Al4Si3O12 (I-42d), (101) slab | DFT-r2SCAN | E_surf: 1.8 J/m^2
Pt3Zn2Ga (Pmmm), (100) slab | r2SCAN+rVV10 | E_surf: 1.7 J/m^2
Er2O2(SO4) (C2/c), (110) surface | DFT-r2SCAN | E_surf: 0.9 J/m^2
alpha-MgH2 (P42/mnm), (100) surface | DFT-r2SCAN | E_surf: 0.7 J/m^2
MgAu2O4 (I4_1/a), (110) slab | DFT-r2SCAN (remark: may be polar) | E_surf: 1.4 J/m^2
HgGa2SiAs4 (I-42m), (100) slab | DFT-r2SCAN | E_surf: 0.7 J/m^2
BaCu2O4 (Fmmm), (011) slab | r2SCAN+rVV10 | E_surf: 0.5 J/m^2
CoNiP6 (C2/m), (010) slab, spin-unpolarized | DFT-r2SCAN | E_surf: 1.0 J/m^2
CsGeH3 (R3m), (13-41) slab | r2SCAN+rVV10 | E_surf: 0.2 J/m^2
OsSiTe (P21/c), (100) surface | r2SCAN+rVV10 | E_surf: 1.4 J/m^2
TiSn3O5 (R3), (10-11) slab | r2SCAN+rVV10 (remark: may be polar) | E_surf: 0.9 J/m^2
Ca6CSb2O (Fm-3m), (111) slab | DFT-r2SCAN | E_surf: 0.9 J/m^2
Bi2Ti2O7 (Fd-3m), (211) surface | DFT-r2SCAN (remark: perhaps lowered by a distortion) | E_surf: 0.8 J/m^2
WRe (P4/nmm), (001) surface | DFT-PBEsol | E_surf: 3.3 J/m^2
LaIrO3 (Pnma), (210) slab | DFT-r2SCAN | E_surf: 1.4 J/m^2
MgCdInAsSe2 (P6_3mc), (10-10) slab | DFT-r2SCAN | E_surf: 0.5 J/m^2
Ca3Ta2O8 (I4_1/a), (101) slab | DFT-r2SCAN | E_surf: 1.0 J/m^2
BaHg5 (P6/mmm), (0001) surface | DFT-r2SCAN | E_surf: 0.4 J/m^2
NiNb2O6 (P42/mnm), (110) surface | r2SCAN+U | E_surf: 1.0 J/m^2
ScHfPt6 (Fm-3m), (110) surface | DFT-r2SCAN | E_surf: 2.3 J/m^2
TlBi (Pm-3m), (310) slab | DFT-r2SCAN (remark: perhaps lowered by a distortion) | E_surf: 0.1 J/m^2
RbRaYWO6 (F-43m), (110) slab | DFT-r2SCAN | E_surf: 1.2 J/m^2
Hf2GeSiTe2 (Pccm), (010) slab | DFT-r2SCAN | E_surf: 0.1 J/m^2
Zn3BeSi2O8 (R3), (11-20) slab | DFT-r2SCAN | E_surf: 1.2 J/m^2
Ta3Os (Pm-3n), (310) slab | DFT-r2SCAN | E_surf: 3.2 J/m^2
TiPdSn (P-4m2), (101) surface | DFT-PBEsol (remark: may be polar) | E_surf: 1.6 J/m^2
Bi4Se5S (P21/m), (100) surface | r2SCAN+rVV10 | E_surf: 0.2 J/m^2
SrTiO3 (R3c), (11-20) slab | DFT-r2SCAN | E_surf: 1.2 J/m^2
Re2IrAl2 (I4/mmm), (107) slab | DFT-PBEsol | E_surf: 2.9 J/m^2
HfZrAu6 (Pmm2), (010) slab | DFT-r2SCAN | E_surf: 1.4 J/m^2
K2LiAgTeSe (P4/nmm), (100) slab | DFT-r2SCAN | E_surf: 0.3 J/m^2
CoNi2Pt (P4/mmm), (111) surface | DFT-r2SCAN | E_surf: 1.9 J/m^2